Computed values

compound	symmetry	case	functional	remark	result
reaction Cu(dmap)* → Cu* + dmap* on Al-terminated θ-CuAl2(001)	-	dmap: 1-dimethylamino-2-propoxide	r²SCAN+rVV10//rev-vdW-DF2	the same calculation in rev-vdW-DF2 missed its lab check; the saddle has no imaginary mode on a rigid slab; the surface itself rearranges	activation barrier from the adsorbed reactant 0.41 eV
cerium-doped HfO<sub>2</sub> in the polar Pca2_1 phase, Ce on 18.8% of cation sites	-	zero stress, single Hf<sub>26</sub>Ce<sub>6</sub>O<sub>64</sub> SQS, single domain, axis 1 ∥ long axis, axis 3 ∥ P (fluorite reference)	r2SCAN meta-GGA	not checked against measurements	elastic constant C44 84 GPa; elastic constant C55 74 GPa; elastic constant C66 109 GPa
wurtzite GaN	P63mc	Ir on Ga's site, net spin 2 μB at charge 0 and 3 μB at charge -1	DD-r²SCAN	from an extrapolated curve; such barriers missed their lab check, and real ones can be far lower	classical capture barrier from the configuration-coordinate curves (hole capture at charge -1) 1.65 eV
ZrO<sub>2</sub>:Ba (Pca2₁, 6.25% cation-site substitution, 3.12% of O sites vacant for charge balance)	-	(001) epitaxial film, -2% biaxial strain, alloy modeled by one Zr<sub>30</sub>Ba<sub>2</sub>O<sub>62</sub> SQS	r2SCAN meta-GGA	not checked against measurements	lattice constant a 5.224 Å; lattice constant b 4.971 Å; lattice constant c 5.226 Å
the reaction C2H4* → CH2CH* + H* on Ni(111)	-	-	r²SCAN+rVV10//rev-vdW-DF2	not checked against measurements	reaction energy (each species adsorbed separately) 0.04 eV
bare W(110)	-	Ru atom (bonded to 7 C, and to W of the surface) of intact adsorbed tricarbonyl(2,3-dimethylbutadiene)ruthenium, coverage 0.88 per nm²	RPBE ΔSCF on r²SCAN+rVV10 geometries	not checked against measurements; at best metastable, as a reacted form is lower; less sure for a transition metal in a compound	core-level Ru 3d5/2 binding-energy shift (relative to Ru bonded to 7 C in gaseous Ru(dmbd)(CO)3, after adding the adsorbate-free surface's work function) -1.80 eV
4H-SiC	-	V<sub>Si</sub>–F<sub>C</sub> complex, energetically preferred configuration in each charge state	HSE06 hybrid DFT	its two charges lie on unlike sites or axes; not checked against measurements	transition level above valence band (+1/0) 1.74 eV; pressure coefficient of the transition level's height above the valence band (+1/0) 3 meV/GPa; pressure coefficient of the transition level's depth below the conduction band (+1/0) -1 meV/GPa
amorphous-phase HfAl<sub>2</sub>O<sub>5</sub>	-	reaction Hf-O + H2O → Hf-OH + H-O of one molecule with one Hf-O bond, one representative site: d(Hf–O) = 2.08 Å, attacked Hf neighbors 7 O, leaving O neighbors 1 Al + 3 Hf, ∠Hf–O–X = 100°, 100°, 115° from this bond	PBE0-D3(BJ) on r²SCAN+rVV10 geometries	a learned potential made the glass	calculated gap of the cell at Γ (before the molecule comes) 6.58 eV
V3Co	Pm-3n	r2SCAN structure	DFT (PBEsol)	-	ballistic conductance per area (across the (001) plane) 0.562 ×10¹⁵ S/m²; ballistic conductance per area (across the (110) plane) 0.567 ×10¹⁵ S/m²; ballistic conductance per area (across the (111) plane) 0.591 ×10¹⁵ S/m²
F on O's site in amorphous In-Ga oxide (In:Ga = 1:5)	-	at an O site originally bonded to Ga at 1.91 Å, Ga at 2.06 Å, Ga at 2.07 Å, In at 2.33 Å, Fermi level at the conduction band minimum, against ½F2 and ½O2	HSE06 hybrid DFT	a learned potential made the glass; not checked against measurements; one site in one model	formation energy (charge +1) -0.62 eV; formation energy (charge -1) 0.70 eV
reaction Ni(tmeda)Cl2* → Ni(CH3N(CH2)CH2CH2N(CH3)CH3)Cl2* + H* on Al/Ni-terminated NiAl(110) precovered with 6.1 Cl per nm²	-	1.64 nm² cell, tmeda: tetramethylethylenediamine	optB88-vdW//rev-vdW-DF2	the same calculation in rev-vdW-DF2 missed its lab check on clean surfaces' barriers; the search may have missed a lower arrangement of the layer; the barrier may be too low, as DFT didn't follow the whole path; any barrier to entering the layer is left out	energy of the transition state relative to the gas-phase reactant -0.73 eV
gas-phase dissociative ionization e⁻ + Et2O → CH3CHOCH2CH3⁺ + H + 2 e⁻	-	parent molecule: diethyl ether	B2GP-PLYP-D3(BJ)//ωB97X-D3(BJ)	this method's mean absolute error is over its lab check's limit	thermochemical threshold energy at 0 K 10.00 eV
Br-covered Cu(111) (1.1 Br atoms per nm² on the terrace)	-	etch step *CuBr + *Br → CuBr2(g) (the Cu is an adatom, and takes Br from the terrace), A = 0.88 nm² per surface cell	rev-vdW-DF2//r²SCAN+rVV10	not checked against measurements; a higher saddle may lie on the way; its electronic state is in doubt; the open-shell product is less sure	overall barrier (largest rise from any state to a later one, desorption included) 2.96 eV
the gas-phase ligand exchange MoOF4 + SiH(CH3)3 → MoH(O)F3 + SiF(CH3)3	-	-	ωB97M-V//ωB97X-D3(BJ)	not checked against measurements; part of the path wasn't followed, so the barrier may be higher	activation enthalpy at 298 K (from separated reactants, singlet path) 54.6 kJ/mol
freestanding HfO<sub>2</sub> membrane with (100) faces and 6 cation layers, derived from the polar oIII polymorph (Pca2_1)	-	polar axis ∥ c, double-sided H<sub>2</sub>O adsorption at 1 per 25 Å² per face	r²SCAN+rVV10	this method missed its lab check	surface energy (mean of both faces, relative to the crystal and free H2O at 0 K) 0.6 J/m²; energy change from the bare film (per H2O taken up, negative if favorable) -2.191 eV
Si(OH)<sub>3</sub>-NHSi(CH<sub>3</sub>)<sub>3</sub> cluster model of SiCN in the second intermediate state of silicon–nitrogen bond scission by OH⁻ in water	-	3 further explicit waters, etchant at 1 mol/L, associative path; at this point: adduct	B3LYP-D4/C-PCM	-	Si-N distance (bond to the leaving group) 2.036 Å
cubic Si	Fd-3m	sulfur interstitial at the 90° Shockley partial, Burgers vector 1/6⟨112⟩, line along ⟨110⟩, glide plane (111), core structure: glide set, with the double-period reconstruction, one defect per 15.4 Å of line	r2SCAN meta-GGA	-	distance from S to its nearest atom (at the core, charge 0) 2.11 Å; Löwdin charge of S (at the core, charge 0) -0.26 e; distance of its best site from the core's centre (charge 0) 2.6 Å; excess Voronoi volume of its best site in the clean core (charge 0) 4.1 %
O-site N in amorphous Ga-Zn mixed oxide ([Ga]:[Zn] = 5:1)	-	at an O position whose bonds measured 1.84 and 1.86 Å to Ga and 2.03 Å to Zn before the defect was introduced	r2SCAN meta-GGA	a learned potential made the glass; not checked against measurements, and a related check on crystals missed; a single hole may be bound too weakly; one site in one model	effective correlation energy U 0.41 eV
gaseous OAc	-	name: the neutral radical of the acetato ligand	PBE0-D3(BJ)//ωB97X-D3(BJ)	this method's mean absolute error is over its lab check's limit	adiabatic electron affinity 3.02 eV
dissociative electron attachment to gas-phase GeF<sub>2</sub>Br yielding F⁻ and GeFBr	-	-	PBE0-D3(BJ)//ωB97X-D3(BJ)	not checked against measurements	thermochemical threshold energy at 0 K -0.13 eV
O vacancy with 2 added F atoms near the amorphous HfO<sub>2</sub>/amorphous InGaZn<sub>4</sub>O<sub>7</sub> interface	-	in the amorphous InGaZn<sub>4</sub>O<sub>7</sub>, 1.8 Å away from interface 1	r2SCAN meta-GGA	one site in one model; a lower structure may be missing; not checked against measurements	passivation reaction energy (negative if exothermic) exchanging atoms with F2 molecules (Fermi level at mid-gap of amorphous InGaZn4O7) -4.92 eV; passivation reaction energy (negative if exothermic) from 2 HF, releasing H2 (Fermi level at mid-gap of amorphous InGaZn4O7) 0.71 eV
(010) face of PtSi in the MnP structure carrying 0.5 monolayer of its constituent atoms distributed randomly over lattice sites	-	ensemble average over 2 supercells, each 134 Å² in surface area	PBEsol+SOC + Boltzmann transport	the same calculation in r2SCAN missed its lab check on pure metals	diffuseness 1 - p of electron scattering (share of drift momentum lost, 0 if specular) 0.838; added resistivity times thickness per surface of a thick film (averaged over current directions) 23.26 μΩ cm nm; added resistivity times thickness per surface of a thick film (current along [100]) 22.04 μΩ cm nm; added resistivity times thickness per surface of a thick film (current along [001]) 24.46 μΩ cm nm
S substituting for Co at the coincidence interface of Si-terminated CoSi2(111) with Ti(0001)	-	substituting on the most compressed Co site, one solute atom per 0.86 nm², matched at 7:12 surface cells, rotated by 10.9°, Ti strained by -2.2% and -2.2%	r2SCAN meta-GGA	not checked against measurements; an idealized interface, with no sites tried inside the Ti; the partner has distorted; the host has moments that may be an artifact; the interface was relaxed in a higher electronic state; an atom of the other material was displaced; the solute relaxes over 1 Å off that site	segregation energy from a substitutional site in bulk CoSi2 (negative if bound) -3.11 eV
antipolar orthorhombic (Pbca) Hf0.25Zr0.75O2	-	stress-free, one quasi-random Zr24Hf8O64 cell	DFT-LDA	-	shortest edge of the pseudocubic cell 4.977 Å; middle edge of the pseudocubic cell 5.023 Å; longest edge of the pseudocubic cell 5.202 Å
the reaction 6 Al(C2H5)3(g) + 1/2 [ScBr3]2(g) → Al3Sc(s) + 3 Al(C2H5)2Br(g) + 6 C2H4(g) + 6 C2H6(g)	-	-	RPBE//rev-vdW-DF2	this method missed its lab check, putting depositions too far uphill	electronic reaction energy -0.42 eV; reaction free energy with each gas at 1 bar (200 °C) -5.57 eV; reaction free energy with each gas at 1 bar (300 °C) -6.58 eV; reaction free energy with each gas at 1 bar (400 °C) -7.56 eV
monolayer NbOI<sub>2</sub> in the NbOI<sub>2</sub>-type structure	-	+2% in-plane biaxial strain, relaxed starting from a polar phase	HSE06 on r²SCAN+rVV10 geometries	not checked against measurements	calculated band gap 1.9 eV
hydroxylated MgO(111), with 13.1 bridging OH per nm²	-	band of the bend of OH bonded to three Mg and Mo (the lower in wavenumber of 2 such; one mode per cell) at the reacting site after the step O-H* + MoO2Cl2 → O-MoO2Cl* + HCl, A<sub>cell</sub> = 0.9 nm²	DFT (PBEsol)	not checked against measurements; the product may have lower forms	infrared intensity (per cell, field normal to the surface) 0.0 km/mol
Au/Au(111), single adatom at an A-type step	-	-	transition-state theory on RPBE with r²SCAN+rVV10's prefactor	the same calculation in r2SCAN+rVV10 missed its lab check on barriers	rate per path of hopping on the terrace (25 °C) 1.4e+10 s⁻¹; rate per path of hopping on the terrace (100 °C) 3.4e+10 s⁻¹
Co solute atom at the [001] symmetric tilt Σ5 (310) grain boundary in face-centred cubic Rh	-	solute coverage of one atom per 0.91 nm²	RPBE	the same calculation in r2SCAN missed its lab check	segregation energy from a substitutional site in bulk Rh (negative if bound) (most stable site) -0.13 eV
the reaction NH* → H* + N* on Mo/N-terminated β-Mo2N(001)	-	-	rev-vdW-DF2	not checked against measurements	reaction energy (each species adsorbed separately) -0.07 eV
a-GaZnO (Ga:Zn = 1:2)	-	Zn atom (neighbours O at 1.87, 1.87, 1.99 and 2.38 Å; nearest metal Zn at 2.75 Å; 4.68 Å from the defect) at an O vacancy (charge +1; the missing O was bonded to 1 Ga and 2 Zn; nearest metals Ga at 1.9 Å, Zn at 2.2 Å, Zn at 2.3 Å, Zn at 3.3 Å and Zn at 3.4 Å)	HSE06 on r²SCAN geometries	not checked against measurements; a learned potential made the glass; the isotropic part lacks core polarization; this form is never the stable one in HSE06	isotropic ⁶⁷Zn hyperfine coupling 27.9 MHz; principal ⁶⁷Zn hyperfine value (smallest in size) 27.0 MHz; principal ⁶⁷Zn hyperfine value (middle in size) 27.3 MHz; principal ⁶⁷Zn hyperfine value (largest in size) 29.3 MHz
sinoite (Si<sub>2</sub>N<sub>2</sub>O)	-	V<sub>Si</sub>–F<sub>O</sub> complex, charge -3, atom: F with 1 Si at 1.58 Å, part of the defect	r²SCAN ΔSCF	such values missed their lab check, which had only other elements	core-level F 1s binding-energy shift (relative to F on O's site at charge +1) -4.94 eV; initial-state part of the F 1s shift (relative to F on O's site at charge +1) -5.25 eV; final-state (screening) part of the F 1s shift (relative to F on O's site at charge +1) 0.31 eV